With PBE+D3(BJ), we obtain for hcp Mg (#194) (remark: doubtful) a DOS within ~0.4 eV of E_F of 0.365 states/eV per atom.
Calculations on the point defect N_C (site 1 of 2) in Ta2HfC3 (#12) (1 in 15) with r²SCAN yield a DOS within ~0.4 eV of E_F of 0.262 states/eV per atom.
Calculations on the point defect P_N in MoTi2CN2 (#187) (1 in 8) with GGA-PBEsol yield a DOS within ~0.4 eV of E_F of 0.570 states/eV per atom.
With PBE+D3(BJ), we obtain for the point defect Sb_Ti in MoTiS2Se2 (#187) (1 in 4) a DOS within ~0.4 eV of E_F of 0.316 states/eV per atom.
With GGA-PBEsol, we obtain for the point defect Sr_i^{0} in Pd2SrAsP (#107) (25-atom cell) a DOS within ~0.4 eV of E_F of 0.335 states/eV per atom.
Calculations on the point defect Ta_i^{0} in Mo2WTaS8 (#25) (24-atom cell) with PBE+D3(BJ) yield a DOS within ~0.4 eV of E_F of 0.262 states/eV per atom.
Calculations on Ir2MoNbSi2 (#26) with r²SCAN yield a DOS within ~0.4 eV of E_F of 0.395 states/eV per atom, an electron spin polarization in an energy window around E_F of 3.88 % and a largest local magnetic moment (spin contribution) of 0.691 μ_B.
Calculations on the point defect V_S^{0} (site 1 of 3) in ordered ZrS1.5Te0.5 (#156) (24-atom cell) with r2SCAN+D3(BJ)-ATM+SOC yield a DOS within ~0.4 eV of E_F of 0.355 states/eV per atom.
Calculations on TaWMo2Se8 (P3m1) with GFN1-xTB (tight binding) yield a DOS within ~0.4 eV of E_F of 0.287 states/eV per atom.
With r2SCAN+D3(BJ), we obtain for the point defect V_W^{0} (site 2 of 3) in WSiC2 (#156) (48-atom cell) a DOS within ~0.4 eV of E_F of 0.327 states/eV per atom.
Calculations on C14 Al2Hf with GGA-PBE yield a DOS within ~0.4 eV of E_F of 0.344 states/eV per atom.
With r²SCAN, we obtain for Nb substituting for Zr in rock-salt ZrN (Fm-3m) (25% Nb) a DOS within ~0.4 eV of E_F of 0.397 states/eV per atom.
With r2SCAN+SOC, we obtain for the point defect v_V^{0} in C15 V2Ta (#227) (24-atom cell) (remark: doubtful) a DOS within ~0.4 eV of E_F of 0.974 states/eV per atom.
Calculations on substitutional Ba on the Th site in ThRu2 (I4_1/amd) (25% Ba doping, +1% biaxial strain in the (001) plane) with GGA-PBEsol (remark: doubtful: the average over energy may be far from the value at the Fermi level itself, and can even change the other way) yield a DOS within ~0.4 eV of E_F of 1.256 states/eV per atom.
With GGA-PBEsol, we obtain for Al4NiCo2Ir (#25) a DOS within ~0.4 eV of E_F of 0.478 states/eV per atom, an electron spin polarization in an energy window around E_F of 6.33 % and a largest local magnetic moment (spin contribution) of 0.346 μ_B.
Calculations on Sn2Ge3Si7 (#156) with GGA-PBE yield a DOS within ~0.4 eV of E_F of 0.094 states/eV per atom.
With optB88-vdW, we obtain for Mg substituting for Ni (4-fold site) in Ni3S4 (I41/amd) (1 in 12) a DOS within ~0.4 eV of E_F of 0.630 states/eV per atom.
Calculations on a neutral Mo-on-S antisite (next to 3 Mo) in TaMoS4 (P-6m2) (24-atom cell) with rev-vdW-DF2 yield a DOS within ~0.4 eV of E_F of 0.417 states/eV per atom.
Calculations on BiIn7 (#187) with GGA-PBEsol (remark: doubtful: the k-mesh, or the interpolation on it, may be too coarse) yield a DOS within ~0.4 eV of E_F of 0.509 states/eV per atom.
With GGA-PBEsol, we obtain for the point defect Cd_Fe^{0} in FeCdO2 (#166) (28-atom cell) a DOS within ~0.4 eV of E_F of 0.338 states/eV per atom, an electron spin polarization in an energy window around E_F of -77.74 %, a cell spin magnetic moment of 24.95 μ_B and a largest local magnetic moment (spin contribution) of 3.705 μ_B.
With GGA-PBEsol, we obtain for Zn8AuAg7 (#221) (remark: doubtful) a DOS within ~0.4 eV of E_F of 0.233 states/eV per atom.
Calculations on TaNbW2SeS7 (Pm) with r2SCAN+rVV10 yield a DOS within ~0.4 eV of E_F of 0.325 states/eV per atom.
With GGA-PBE, we obtain for a neutral Hf vacancy in HfZr2TiN2 (Amm2) (24-atom cell) a DOS within ~0.4 eV of E_F of 0.632 states/eV per atom.
Calculations on Ga2PdPtLi4 (#160) with GGA-PBE yield a DOS within ~0.4 eV of E_F of 0.326 states/eV per atom.